First-principles data

Within r2SCAN+rVV10, an isolated Zr adatom at a close-packed step edge of Ir(100) (remark: this method missed its lab check on metal adatoms) is found to have an E_ads(step foot) relative to the gas-phase atom (negative = exothermic) of -9.253 eV.
Within r2SCAN+rVV10, an isolated Ti adatom at a close-packed step edge of V(110) (remark: this method missed its lab check on metal adatoms) is found to have an E_ads(step foot) relative to the gas-phase atom (negative = exothermic) of -5.030 eV.
Within r2SCAN+rVV10, a single Bi atom adsorbed at the B step edge (triangular microfacet) of Al(111) (remark: this method missed its lab check on metal adatoms) is found to have an E_ads(step foot) relative to the gas-phase atom (negative = exothermic) of -3.186 eV.
Within r2SCAN+rVV10, a single Bi adatom at a close-packed step of Ta(110) (remark: this method missed its lab check on metal adatoms; the slab's magnetism may be an artefact) is found to have an E_ads(step foot) relative to the gas-phase atom (negative = exothermic) of -4.998 eV.
a single Ti atom adsorbed at the B step edge (triangular microfacet) of Rh(111) was studied in RPBE (remark: the same calculation in r2SCAN+rVV10 missed its lab check on metal adatoms), where its E_ads(step foot) relative to the gas-phase atom (negative = exothermic) equals -6.395 eV.
Within DFT (PBEsol), one Ag adatom at the A step of Zn(0001), the step with a square microfacet (remark: the same calculation in r2SCAN+rVV10 missed its lab check on metal adatoms) is found to have an E_ads(step foot) relative to the gas-phase atom (negative = exothermic) of -2.833 eV.
a single Ni adatom at a B step (with a triangular microfacet) of Pt(111) was studied in RPBE (remark: the same calculation in r2SCAN+rVV10 missed its lab check on metal adatoms; the program warned about an electronic state), where its E_ads(step foot) relative to the gas-phase atom (negative = exothermic) equals -3.769 eV.
one Sb adatom at the A step of Pd(111), the step with a square microfacet was studied in DFT (PBEsol) (remark: not checked against measurements), where its E_ads(step foot) relative to the gas-phase atom (negative = exothermic) equals -5.923 eV.
Within DFT (PBEsol), a single Cr adatom at a close-packed step of W(110) (remark: the same calculation in r2SCAN+rVV10 missed its lab check on metal adatoms; functionals disagree on its spin) is found to have an E_ads(step foot) relative to the gas-phase atom (negative = exothermic) of -4.261 eV.
Within r2SCAN+rVV10, a single Pt atom adsorbed at the B step edge (triangular microfacet) of Ti(0001) (remark: this method missed its lab check on metal adatoms) is found to have an E_ads(step foot) relative to the gas-phase atom (negative = exothermic) of -7.913 eV.
an isolated In adatom at a close-packed step edge of Mo(110) was studied in RPBE (remark: the same calculation in r2SCAN+rVV10 missed its lab check on metal adatoms), where its E_ads(step foot) relative to the gas-phase atom (negative = exothermic) equals -3.130 eV.
Within DFT (PBEsol), an isolated Al adatom at a close-packed step edge of Ag(100) (remark: the same calculation in r2SCAN+rVV10 missed its lab check on metal adatoms) is found to have an E_ads(step foot) relative to the gas-phase atom (negative = exothermic) of -3.816 eV.